PBEsol ΔSCF on r²SCAN geometries gives a Zn-on-Al substitution paired with a vacancy on the O sublattice in sapphire (Al2O3) (charge -1, atom: Al with 5 O at 1.80 to 2.00 Å, 2.0 Å from the defect) (remark: such values missed their lab check, which had only other elements) a core-level Al 2p binding-energy shift (relative to the perfect crystal) of -0.59 eV.